* InGaZnO₄ (amorphous, quench rate = 3 K/ps), Zn atom (bonded to 4 O; 3.78 Å from the defect) at an O vacancy holding one H (charge -1; as H on metal; the missing O was bonded to 2 In and 1 Ga; nearest metals Ga at 1.5 Å, In at 1.8 Å, In at 2.3 Å, Zn at 3.1 Å and Zn at 3.2 Å): DFT-r2SCAN (remark: such values missed their lab check; a learned potential made the glass; it may ionize in a larger cell; metals trap two of the electrons, and in HSE06 such forms are almost never as stable as charge +1) ⁶⁷Zn C_Q -11.6 MHz, EFG asymmetry parameter η 0.55